r2SCAN meta-GGA gives O6 Si1 Ti2 (space group P42/mcm) a net moment of 0.0 μB/atom.

r2SCAN meta-GGA predicts that NaLiNb2O4 (space group P-3m1) has a net moment of 0.0 μB/atom.

HSE06 hybrid DFT predicts that NaOsSiO5 (space group C2/c) has a net moment of 0.0 μB/atom.

DFT (PBEsol) gives Ba2 Co1 Cu2 N2 (space group Cmce) a net moment of 0.2 μB/atom.

r2SCAN meta-GGA gives B7 Mg1 (space group Amm2) a net moment of 0.0 μB/atom.

r2SCAN meta-GGA gives TaNi9Ga2 (space group P4/mmm) (remark: the magnetic order is undecided) a net moment of 0.1 μB/atom.

r2SCAN+rVV10 gives As24 In27 S4 (space group R3) a net moment of 0.0 μB/atom.

r2SCAN meta-GGA predicts that BaRuI6 (space group Pmma) (remark: the magnetic order is undecided) has a net moment of 0.1 μB/atom.

r2SCAN+rVV10 predicts that La3NbS5 (space group P63/m) has a net moment of 0.0 μB/atom.

r2SCAN meta-GGA predicts that B2 Co1 Ir5 Mg2 (space group P4/mbm) has a net moment of 0.0 μB/atom.

r2SCAN meta-GGA predicts that C1 Cr2 Re1 (space group R-3m) has a net moment of 0.0 μB/atom.

r2SCAN meta-GGA gives As2 Au2 Ba1 O8 (space group P-1) a net moment of 0.0 μB/atom.

r2SCAN meta-GGA gives Al1 N4 Sc3 (space group Pmn21) a net moment of 0.0 μB/atom.

r2SCAN meta-GGA gives B2 K3 Nb2 O12 Ru1 (space group Ima2) a net moment of 0.0 μB/atom.

r2SCAN+rVV10 predicts that Fe1 Ge1 Te3 (space group R-3) (remark: the magnetic order is undecided) has a net moment of 0.0 μB/atom.

r2SCAN meta-GGA predicts that MnFe2B2 (space group Cmmm) has a net moment of 1.4 μB/atom.